Simulation summary

## Mg3Zn4O7 (Imm2), N substituting for O (site 4 of 4), 1 in 14
HSE06 results
remark: doubtful
computed widest band gap in the vicinity of the Fermi level: 1.773 eV

## Ge1 I3 In1 (Cmcm, orthorhombic)
r2SCAN results
atomic volume: 36.9 Å3/atom

## O8 P2 W1 (P-3m1, trigonal)
rVV10 results
computed band-gap energy: 1.76 eV

## Pb2HfTiO6 (Cm), neutral O vacancy (site 1 of 4), 30-atom cell
HISS results
computed widest band gap in the vicinity of the Fermi level: 2.238 eV
computed HOMO-LUMO gap: 1.621 eV

## Au1 Ir2 La2 (P2/m, monoclinic)
r2SCAN-L results
remark: doubtful: the cell isn't fully relaxed
atomic volume: 23.9 Å3/atom

## Co4 Ni3 Pd3 (P3m1, trigonal), Zn incorporated on the Pd sublattice (site 3 of 3), 11.1% Zn doping
PBEsol results
density of electronic states g(E) within roughly 0.4 eV on either side of the Fermi level: 1.124 states/eV per atom
degree of spin polarisation around EF: -64.18 %
largest atomic spin magnetic moment: 1.872 μ_B

## AgCu3In4Te8 (P1)
GW (G0W0@r2SCAN) results
computed widest band gap in the vicinity of the Fermi level: 0.515 eV
computed HOMO-LUMO gap: 0.515 eV

## Mo3 S4 Te4 V1 (Imm2, orthorhombic), neutral S vacancy (next to 3 Mo), 24-site supercell
LDA results
density of electronic states g(E) within roughly 0.4 eV on either side of the Fermi level: 0.539 states/eV per atom